{"compound": "H/Ge(110) surface, H-covered everywhere but the reaction site", "system": "reaction I* + H* → HI(g) (recombinative desorption) at two bonded surface atoms (Ge-I and Ge-H), 1.36 nm² surface cell", "method": "r2SCAN+rVV10", "ZPE correction to the barrier [eV]": -0.08, "zero-point energy correction to the reaction energy to the separated products [eV]": -0.09}
{"compound": "a-In–Ga–Zn–O with cation ratio In:Ga:Zn = 1:4:1", "system": "O atom (bonded to 2 In and 2 Ga; to 1 In and 2 Ga without the defect; 3.11 Å from the defect) at interstitial H (charge -1; as H on metal; nearest metals Ga at 1.8 Å, In at 1.9 Å, Ga at 2.8 Å, Ga at 3.0 Å and Zn at 3.2 Å)", "method": "DFT-r2SCAN", "remark": "not checked against measurements; a learned potential made the glass; usually not the lowest form at this charge; without the cell's charged background, about 0.2 eV higher per unit of positive charge; with the core hole its sign may differ", "O 1s binding energy shift in the initial-state approximation, relative to the O mean in the pristine film [eV]": -0.18, "ΔEB(O 1s, initial state) with respect to the same site in the defect-free cell [eV]": 0.13}
{"compound": "interstitial H near the interface of pseudomorphic Al0.25Ga0.75As on GaAs(001)", "system": "2.8 Å into the Al0.25Ga0.75As from interface 1, bonded to 1 As + 1 Ga at charge +1, bonded to 1 Al at charge -1, Fermi level at the VBM of GaAs, against H2 molecules", "method": "HISS", "remark": "one site in one model; its depth differs with its charge; not checked against measurements", "E_f (q = +1) [eV]": 0.65}
{"compound": "VAl3", "space_group": "I4/mmm", "system": "D022 structure, [001] tensile loading, all other stress components relaxed to zero", "method": "DFT-r2SCAN", "remark": "run without spin, though a magnetic state lies lower at the highest stress", "volumetric strain at a tensile strain of 1% [%]": 0.7, "volumetric strain at a tensile strain of 2.5% [%]": 1.8, "volumetric strain at a tensile strain of 5% [%]": 3.8, "volumetric strain at a tensile strain of 7.5% [%]": 5.8, "volumetric strain at a tensile strain of 10% [%]": 8.0, "volumetric strain at a tensile strain of 12.5% [%]": 10.2}
{"compound": "3C-SiC", "space_group": "F-43m", "system": "Li on C's site, charge +1, 2 unpaired electrons, Li relaxed off the site, like an interstitial beside a vacancy", "method": "DFT-r2SCAN", "remark": "rough, as a distortion around the defect is nearly unstable", "smallest eigenvalue of the on-site force-constant matrix of Li [eV/Å²]": 6.7, "on-site force constant of Li along the intermediate principal axis [eV/Å²]": 12.0, "largest eigenvalue of the on-site force-constant matrix of Li [eV/Å²]": 12.2}
{"compound": "amorphous gallium-zinc oxide (1:2 Ga:Zn)", "system": "O atom (bonded to 1 Ga and 2 Zn; 3.32 Å from the defect) at an O vacancy with one H 3.9 Å away (charge -1; as H on metal; the missing O was bonded to 4 Zn; the metals nearest to the vacant site are Zn at 1.6 Å, Zn at 1.8 Å, Zn at 1.9 Å, Zn at 2.1 Å and Zn at 2.9 Å)", "method": "DFT-r2SCAN", "remark": "not checked against measurements; a learned potential made the glass; it may ionize in a larger cell; metals trap two of the electrons, and in HSE06 such forms are almost never as stable as charge +1; without the cell's charged background, about 0.2 eV higher per unit of positive charge; with the core hole its sign may differ", "O 1s binding energy shift in the initial-state approximation, relative to the O mean in the pristine film [eV]": -0.43, "ΔEB(O 1s, initial state) with respect to the same site in the defect-free cell [eV]": -0.05}
{"compound": "bare TiO2 anatase (101) surface", "system": "C atom (bonded to 3 H and Si; one of 3 alike) of intact adsorbed SiMe3Cl, adsorbate coverage of 0.86 per nm²", "method": "r2SCAN+rVV10", "remark": "at best metastable, as a reacted form is lower", "C-H bond distance [angstrom]": 1.09, "C-Si bond distance [angstrom]": 1.86, "height relative to the topmost heavy atom of the surface before adsorption [angstrom]": 4.6}
{"compound": "a-In–Ga–Zn–O with cation ratio In:Ga:Zn = 10:1:1", "system": "In atom (bonded to 6 O at 2.07 to 2.56 Å), defect-free quenched configuration #5", "method": "HSE06 on r2SCAN geometries", "remark": "such values missed their lab check, which had only other elements; a learned potential made the glass", "quadrupole coupling constant C_Q of ¹¹⁵In [MHz]": -209}
{"compound": "tetragonal SnO2 (P42/mnm) doped with 5.7×10²⁰ cm⁻³ P (2.08% of the Sn sites)", "system": "neutral dopants in a periodic supercell, undoped r2SCAN lattice parameters, without SOC", "method": "TASK on r2SCAN geometries", "remark": "the same calculation in HSE06 missed its lab check", "m*_opt ∥ c (undoped host, rigid bands, same n) [mₑ]": 0.317, "optical effective mass perpendicular to the c axis (undoped host, rigid bands, same electron concentration) [mₑ]": 0.383}
{"compound": "initially bare InP(110), after adsorbing 4.1 N per nm²", "system": "reaction N(g) → N(surface), 1.47 nm² cell", "method": "HSE06//r2SCAN+rVV10", "remark": "r2SCAN+rVV10 missed its lab check on metals; a rebuilt layer, which a real surface needn't reach", "mean energy of reaction for building up this coverage from zero [eV]": -4.60}
{"compound": "otherwise hydrogen-covered silicon (110) face", "system": "band of the Si-H stretch of SiH bonded to three Si (one mode per cell) at the reacting site after the step Si2H6(g) → SiH3* + SiH3* (at two bonded surface atoms (bare Si and bare Ge)), cell area 1.3 nm²", "method": "DFT-PBEsol", "remark": "not checked against measurements; the product may have lower forms; rough, from few k-points", "sum of the two in-plane components of the infrared intensity per cell [km/mol]": 110}
{"compound": "α-cristobalite SiO2(101) with 4.9 NH2 per nm²", "system": "etch step (*O)3SiF + HCl(g) → (*O)2SiClF + *OH (HCl breaking the Si-O back bond), 1.63 nm² cell", "method": "r2SCAN+rVV10", "remark": "this method missed its lab check on barriers; a proton is already shared or passed in the adsorbed state; the surface is metastable, as it has a lower form", "activation energy from the adsorbed state [eV]": 1.75}
{"compound": "interstitial H close to the interface of HfO2 on the Ga-terminated (001) surface of GaAs", "system": "2.5 Å into the GaAs from interface 2, the lower cation-terminated (001) face of GaAs against HfO2, bonded to 1 As at charge +1, bonded to 1 Ga at charge -1", "method": "DFT-HSE06", "remark": "one site in one model; its depth differs with its charge; this method missed its lab check", "effective electron correlation energy, U_eff, of the defect in charge state 0 [eV]": -0.51}
{"compound": "SiO2-on-silicon system with (001) substrate orientation", "system": "O atom (bonded to 2 Si at 1.60 to 1.63 Å with an angle of 158°; 3.5 Å from the defect's centre; 1.0 Å into the Si from the interface) at a Si dangling bond (backed by three Si, a model of the Pb1 centre) with added O (charge 0; spin moment 1 μB; 0.6 Å into the Si from the interface) in a stack", "method": "PBEsol ΔSCF on HSE06 geometries", "remark": "atoms' shifts narrowly missed their lab check; one small model of the interface; the defect has rebonded away from its first site; includes this model's interface dipole", "O 1s ΔBE (initial-state part, ref. mean BE inside a-SiO2 without the defect) [eV]": -0.12, "final-state term in ΔEB(O 1s), taking the interior mean of the defect-free amorphous SiO2 as zero [eV]": -1.35}
{"compound": "cassiterite (SnO2)", "system": "Zn_Sn-Zn_Sn pair, charge -3, spin 1/2, about Cs symmetry, nucleus: Zn with 6 O at 2.05 to 2.21 Å, part of the defect, 2.21 Å from the atom with the most spin", "method": "DFT-HSE06", "remark": "the isotropic part lacks core polarization", "a_iso(⁶⁷Zn) [MHz]": -7.74, "b(⁶⁷Zn) (hyperfine convention A∥ = a + 2b) [MHz]": -0.32}
{"compound": "ordered Hf0.5Zr0.5O2", "space_group": "Pc", "system": "C_O-La_Hf pair, polar orthorhombic phase, Hf and Zr in alternate (001) planes, charge -1, at a 4-fold site of O, C1 symmetry, local vibrational mode: the only one, an asymmetric Zr-C-Hf stretch", "method": "RPBE at r2SCAN's lattice", "remark": "its lab check passed, but had no case like this", "harm. freq. [cm^-1]": 851}
{"compound": "surface reaction Al(CH3)3* → Al(CH3)2* + CH3* on NiAl(110) (Al/Ni termination) precovered with 1.2 iPr-dad/nm²", "system": "1.64 nm² cell, iPr-dad: 1,4-diisopropyl-1,4-diazabutadiene", "method": "RPBE//rev-vdW-DF2", "remark": "this method puts whole depositions too far uphill", "reaction energy relative to isolated adsorbed species, without coadsorbate interactions [eV]": -0.04}
{"compound": "interstitial H near the interface of amorphous Al2O3 on bixbyite In2O3(001)", "system": "2.3 Å into the bixbyite In2O3 from interface 1, bonded to 1 O at charge +1, bonded to 2 In at charge -1", "method": "HISS", "remark": "one site in one model; one charge is only metastable; its depth differs with its charge; the same calculation in HSE06 missed its lab check", "position of the +1/-1 defect level above the bixbyite In2O3 valence band maximum [eV]": 4.12}
{"compound": "hexagonal GaN", "system": "Ca_Ga-Fe_Ga pair, charge +1, spin 5/2, about Cs symmetry, nucleus: Ga with 4 N at 1.93 to 1.96 Å, 3.21 Å from the atom with the most spin, mean of 2 alike", "method": "PBEsol on HSE06 geometries", "remark": "the ground state is unsure; not a gapped ground state in this method", "e²qQ/h for ⁶⁹Ga [MHz]": 7.89, "local spin population from Voronoi analysis [electrons]": 0.016}
{"compound": "wurtzite GaN with Ca on 8.33% of the cation sites and Nb on 4.17% of the cation sites", "system": "stress-free, one quasi-random Ga42Ca4Nb2N48 cell, single domain", "method": "DFT-r2SCAN", "remark": "not checked against measurements", "elastic constant C11 [GPa]": 304, "elastic constant C12 [GPa]": 126, "elastic constant C13 [GPa]": 106, "elastic constant C33 [GPa]": 309, "elastic constant C44 [GPa]": 82}
{"compound": "a 6-layer stack of WSe2 in AbA BcB AbA CaC AbA BcB stacking", "system": "sites lettered from the bottom, anions in capitals", "method": "HSE06 on r2SCAN+rVV10 geometries", "remark": "not checked against measurements", "electrostatic potential offset of layer 2 relative to layer 1 (averaged over each layer's atoms, layers labelled from the bottom) [mV]": -36.2, "electrostatic potential offset of layer 3 relative to layer 2 (averaged over each layer's atoms, layers labelled from the bottom) [mV]": 45.6, "electrostatic potential offset of layer 4 relative to layer 3 (averaged over each layer's atoms, layers labelled from the bottom) [mV]": 45.6, "electrostatic potential offset of layer 5 relative to layer 4 (averaged over each layer's atoms, layers labelled from the bottom) [mV]": -45.9, "electrostatic potential offset of layer 6 relative to layer 5 (averaged over each layer's atoms, layers labelled from the bottom) [mV]": -52.5}
{"compound": "a-Si2N2O with 1.7 NH2/nm², 3.4 OH/nm² and 3.4 NH/nm²", "system": "C atom (in C2HF3O2; bonded to 2 O and C, and to N of the surface) of reacted CF3COOH (inserted into a surface Si-N bond), adsorbate coverage of 0.85 per nm²", "method": "r2SCAN ΔSCF on r2SCAN+rVV10 geometries", "remark": "not checked against measurements; one small patch, and a learned potential made the glass; the surface is metastable, as it has a lower form; other products may be lower", "C 1s binding energy shift relative to C bonded to 2 O and C in gas-phase CF3COOH [eV]": -1.62, "C 1s BE shift due to initial-state effects (ref. C bound to 2 O and C in CF3COOH vapour) [eV]": 0.26, "relaxation contribution to the C 1s chemical shift, referenced to carbon bonded to 2 O and one C in the free CF3COOH molecule [eV]": -1.88}
{"compound": "4-layer stack of H-MoTe2 in AbA CaC AcA CbC stacking", "system": "site order: bottom to top, uppercase = anion", "method": "rev-vdW-DF2", "remark": "not checked against measurements; sensitive to the choice of valence shells", "layer-layer binding energy per vdW interface [meV/Å²]": 23.19}
{"compound": "α-Al2O3", "space_group": "R-3c", "system": "point defect Mo_i, total magnetic moment 1 μB for q = +5 and 2 μB for q = +4", "method": "DD-r2SCAN", "remark": "the same atoms are lower as another defect; an unsure charge correction", "generalised configuration coordinate offset ΔQ between the +5 and +4 charge states [amu^½ Å]": 1.02, "largest shift in atomic position between the relaxed +5 and +4 charge states [angstrom]": 0.09}
{"compound": "reaction Ir(MeCp)(cod)* → Ir(cyclo[CH2CH2CHCHCH2CHCHCH])(MeCp)* + H* on Ir(100)", "system": "cod: 1,5-cyclooctadiene", "method": "harmonic transition-state theory on r2SCAN+rVV10//rev-vdW-DF2", "remark": "the same calculation in rev-vdW-DF2 missed its lab check on barriers; an adsorbate's ring lies on the surface, and has nearly left its metal; close to its periodic image, so may depend on the cell's size", "log10 of the reverse rate constant in s⁻¹ at 300 °C, per site at unit coverages": -25.7}
{"compound": "fluorinated monoclinic HfO2(001) (7.6 bridging fluorine atoms per square nanometre), modified by replacement of O with 2 fluorine atoms, 0.9 per square nanometre", "system": "recoil ejection of HfF4 from the surface, 12.74 eV outward normal kick, whole HfF4 moiety with shared ligands, anchored by 3 Hf-O and 3 F-Hf bonds, Hf 1.70 Å below the highest atom, 1.06 nm² cell, 0 K, 1 trajectory", "method": "r2SCAN molecular dynamics", "remark": "may be off, as the trajectory didn't conserve energy well", "outward z-displacement of HfF4 at time 16.79 fs [angstrom]": 0.51, "outward z-displacement of HfF4 at time 37.59 fs [angstrom]": 1.05, "outward z-displacement of HfF4 at time 58.58 fs [angstrom]": 1.52, "outward z-displacement of HfF4 at time 85.58 fs [angstrom]": 2.01, "outward z-displacement of HfF4 at time 117.35 fs [angstrom]": 2.50, "outward z-displacement of HfF4 at time 154.68 fs [angstrom]": 3.02}
{"compound": "zincite (ZnO)", "system": "point defect P_O, total magnetic moment 1 μB for q = +6 and 0 μB for q = +5", "method": "DD-r2SCAN", "remark": "it has rearranged away from the named sites; the same atoms are lower as another defect; an unsure charge correction; such values missed their lab check", "Franck–Condon relaxation energy in charge state +6 after a vertical transition from charge state +5 [eV]": 1.22, "Huang–Rhys factor in charge state +6, starting from the geometry of charge state +5": 81, "ħΩ (charge +6, +6/+5 configuration coordinate) [meV]": 13, "Franck–Condon relaxation energy in charge state +5 after a vertical transition from charge state +6 [eV]": 1.01, "Huang–Rhys factor in charge state +5, starting from the geometry of charge state +6": 71, "ħΩ (charge +5, +6/+5 configuration coordinate) [meV]": 12}
{"compound": "a-In–Ga–Zn–O with cation ratio In:Ga:Zn = 5:1:6", "system": "O atom (bonded to 4 In; 3.55 Å from the defect) at interstitial H (charge +1; as a hydroxyl; nearest metals Ga at 2.4 Å, In at 2.6 Å, Zn at 2.9 Å, In at 3.1 Å and In at 3.2 Å)", "method": "DFT-r2SCAN", "remark": "such values missed their lab check; a learned potential made the glass", "C_Q (e²qQ/h) of ¹⁷O [MHz]": 3.14, "asymmetry ηQ of the quadrupole coupling tensor": 0.39}
{"compound": "reaction of SiBr4 with CH3CH(CH3)OH to form SiBr3OCH(CH3)2 and HBr in the gas phase", "method": "PW6B95-D3(BJ)//ωB97X-D3(BJ)", "ΔH of reaction at 298 K [kJ/mol]": -36.1}
{"compound": "the aqueous cleavage of the Si-O bond of Si(C6H5)(OH)2-OSiH3 (a cluster model of a low-k film or a silane's monolayer) by HF2⁻", "system": "3 further explicit waters, etchant at 1 mol/L, associative path", "method": "ωB97M-V/SMD//B3LYP-D4", "remark": "this method missed its lab check", "electronic energy ΔE of the product complex referenced to the free reactants [kJ/mol]": -68.7}
{"compound": "second intermediate in the aqueous cleavage of the Si-N bond of Si(OH)F2-NHSiH3 (a cluster model of silicon nitride) by F⁻ with NH4⁺", "system": "3 further explicit waters, etchant at 1 mol/L, its parts already together, associative path; at this point: adduct", "method": "ωB97M-V/SMD//B3LYP-D4", "WBI of the Si–N bond to the leaving group": 0.45, "net atomic charge of the silicon centre from intrinsic atomic orbitals [e]": 1.99, "IAO charge on the leaving N [e]": -0.95}
{"compound": "α-tellurium(IV) oxide", "space_group": "P4_12_12", "system": "Er dopant on a Te site", "method": "DD-RSH-CAM", "d_min(Er–O), q = +3 [angstrom]": 2.20, "magnitude of the Er displacement from its lattice site for defect charge +3 [angstrom]": 1.09, "d_min(Er–O), q = +2 [angstrom]": 2.23, "magnitude of the Er displacement from its lattice site for defect charge +2 [angstrom]": 0.93, "d_min(Er–O), q = -1 [angstrom]": 2.15, "magnitude of the Er displacement from its lattice site for defect charge -1 [angstrom]": 0.37}